{"compound": "Ca3TeO6", "space_group": "P21/c", "method": "derived from HSE06, and from the study of self-trapping (r²SCAN, with the carrier's self-interaction removed), with any spin-orbit correction", "calculated band gap, with any spin-orbit shift, less the depth of the self-trapped electron's level [eV]": 2.92}
{"compound": "VF5", "space_group": "P-4", "method": "derived from HSE06, and from the study of self-trapping (r²SCAN+rVV10, with the carrier's self-interaction removed), with any spin-orbit correction", "calculated band gap, with any spin-orbit shift, less the depth of the self-trapped electron's level [eV]": 2.11}